Computed values

Task: estimate the r²SCAN result for V5Cr4Mn [P4/mmm] (remark: metallic, and in good metals electrons carry most of the heat).
Answer: bulk over shear modulus 1.91, longitudinal sound speed 5.60 km/s, transverse sound speed 3.11 km/s, mean sound speed 3.46 km/s, Debye temperature 441 K and minimum lattice thermal conductivity 1.2 W/(m K)

Task: estimate the r²SCAN result for PdIn6Ga2O8 [Fm-3m].
Answer: bulk over shear modulus 2.38, longitudinal sound speed 5.55 km/s, transverse sound speed 2.88 km/s, mean sound speed 3.22 km/s, Debye temperature 391 K and minimum lattice thermal conductivity 1.0 W/(m K)

Q: What does r²SCAN+U+rVV10 give for NH4V3O7 [P-1]?
A: The bulk over shear modulus is 1.91, the longitudinal sound speed is 6.44 km/s, the transverse sound speed is 3.58 km/s, the mean sound speed is 3.98 km/s, the Debye temperature is 557 K and the minimum lattice thermal conductivity is 1.7 W/(m K).

Q: What does r²SCAN give for Ca2Ni4SbAs3 [P-4m2] (remark: metallic, and in good metals electrons carry most of the heat)?
A: The bulk over shear modulus is 3.01, the longitudinal sound speed is 4.84 km/s, the transverse sound speed is 2.32 km/s, the mean sound speed is 2.61 km/s, the Debye temperature is 302 K and the minimum lattice thermal conductivity is 0.80 W/(m K).

Task: estimate the r²SCAN+rVV10 result for vendidaite (Al2(SO4)(OH)3Cl·6H2O).
Answer: bulk over shear modulus 2.43, longitudinal sound speed 5.98 km/s, transverse sound speed 3.08 km/s, mean sound speed 3.45 km/s, Debye temperature 497 K and minimum lattice thermal conductivity 1.6 W/(m K)

Q: What does r²SCAN give for ScMo2B2 [P4/mbm] (remark: metallic, and in good metals electrons carry most of the heat)?
A: The bulk over shear modulus is 1.32, the longitudinal sound speed is 7.98 km/s, the transverse sound speed is 4.90 km/s, the mean sound speed is 5.41 km/s, the Debye temperature is 705 K and the minimum lattice thermal conductivity is 1.9 W/(m K).

Task: estimate the r²SCAN result for Sr2PdPtN [P4/mmm] (remark: metallic, and in good metals electrons carry most of the heat).
Answer: bulk over shear modulus 2.04, longitudinal sound speed 4.09 km/s, transverse sound speed 2.23 km/s, mean sound speed 2.49 km/s, Debye temperature 265 K and minimum lattice thermal conductivity 0.61 W/(m K)

Q: What does r²SCAN give for Nd3B2N4 [Immm] (remark: metallic, and in good metals electrons carry most of the heat)?
A: The bulk over shear modulus is 1.65, the longitudinal sound speed is 6.38 km/s, the transverse sound speed is 3.69 km/s, the mean sound speed is 4.10 km/s, the Debye temperature is 513 K and the minimum lattice thermal conductivity is 1.4 W/(m K).

Task: estimate the r²SCAN result for HfAgGe2 [P4/nmm] (remark: metallic, and in good metals electrons carry most of the heat).
Answer: bulk over shear modulus 1.95, longitudinal sound speed 4.46 km/s, transverse sound speed 2.46 km/s, mean sound speed 2.74 km/s, Debye temperature 313 K and minimum lattice thermal conductivity 0.77 W/(m K)

Q: What does r²SCAN give for Hf6VSb2 [P-62m] (remark: metallic, and in good metals electrons carry most of the heat)?
A: The bulk over shear modulus is 2.49, the longitudinal sound speed is 3.91 km/s, the transverse sound speed is 2.00 km/s, the mean sound speed is 2.24 km/s, the Debye temperature is 241 K and the minimum lattice thermal conductivity is 0.58 W/(m K).

Q: What does r²SCAN give for Sr4Ca8Mg [C2/m] (remark: metallic, and in good metals electrons carry most of the heat)?
A: The bulk over shear modulus is 2.12, the longitudinal sound speed is 3.65 km/s, the transverse sound speed is 1.97 km/s, the mean sound speed is 2.20 km/s, the Debye temperature is 183 K and the minimum lattice thermal conductivity is 0.33 W/(m K).

Q: What does r²SCAN give for Nb5PdPt4 [P4/mmm] (remark: metallic, and in good metals electrons carry most of the heat)?
A: The bulk over shear modulus is 2.10, the longitudinal sound speed is 5.30 km/s, the transverse sound speed is 2.86 km/s, the mean sound speed is 3.19 km/s, the Debye temperature is 376 K and the minimum lattice thermal conductivity is 0.96 W/(m K).